First-principles data

## amorphous multicomponent oxide with In, Ga and Zn cations in a mole ratio of 1:3:2, O atom (bonded to 2 In, 1 Ga and 1 Zn; 3.92 Å from the defect) at an O vacancy (charge 0; the missing O was bonded to 1 In and 2 Ga; nearest metals Ga at 1.5 Å, Ga at 1.6 Å, In at 2.7 Å, Zn at 3.3 Å and In at 3.5 Å)
HSE06 on r2SCAN geometries results
remark: such values missed their lab check; a learned potential made the glass
quadrupole coupling C_Q of ¹⁷O: -2.59 MHz

## α-cristobalite SiO2(101) with 2.4 OSiMe3 and 2.4 OH per nm², etch step (*O)Si(CH3)3 + HCl(g) → *OH + SiCl(CH3)3(g) (HCl breaking the last Si-O back bond), 1.63 nm² cell
r2SCAN+rVV10 results
remark: not checked against measurements
adsorption energy before reaction (negative if bound): -0.48 eV
reaction energy (from the separated reactants to the separated products): -0.01 eV
reaction energy (from the separated reactants to the adsorbed products, before desorption): -0.48 eV
desorption energy of the gaseous product: 0.47 eV

## gaseous BCl3(AsH3), name: (arsine)trichloroboron
ωB97M-V without VV10//ωB97X-D3(BJ) results
dipole moment: 5.34 D

## LaAl4 (I4/mmm, No. 139), cell and coordinates from the r²SCAN meta-GGA
LAK + Boltzmann transport with a constant mean free path results
remark: the same calculation in r2SCAN missed its lab check
apparent carrier density from the size of the mean Hall coefficient at 295 K: 2.13 ×10²² cm⁻³
Hall mobility at 295 K per nm of mean free path: 2.15 cm²/(V s)

## HBr/β-Mo2N(001) adsorption system, bare surface, coverage 0.69 per nm², reacted: split into Br (on Mo) and H (on Mo), 1 Br-H bond opened
vdW-DF2 results
remark: the same calculation in r2SCAN+rVV10 missed its lab check; the surface is metastable, as it has a lower form; other products may be lower
reactive adsorption energy from the gas (negative if exothermic): -2.42 eV

## O vacancy binding two H atoms in amorphous In-Ga-Zn-O (In:Ga:Zn = 4:2:3), averaged over sites
HSE06 results
remark: a learned potential made the glass; not checked against measurements; in r2SCAN it would probably ionise first at some sites; a larger cell would probably lower r2SCAN's barrier at some sites
lowest single-hop barrier (charge 0, from two H on metals to one H on metal and a hydroxyl): 0.99 eV

## the gas-phase ion-pair formation e⁻ + CF3CH2OH → CF3CH2⁺ (rearranged) + OH⁻ + e⁻, parent molecule: 2,2,2-trifluoroethanol
ωB97M-V//ωB97X-D3(BJ) results
remark: not checked against measurements
thermochemical threshold energy at 0 K: 11.19 eV

## NiAl (Pm-3m), dissolved Cu, rich limits set by the pure elements or spontaneous vacancies, ignoring other compounds
r2SCAN results
remark: this method missed its lab check
equilibrium activation energy of diffusion by Al vacancies, from its most stable site (Ni-rich): 3.30 eV
equilibrium activation energy of diffusion by Al vacancies, from its most stable site (Al-rich): 5.59 eV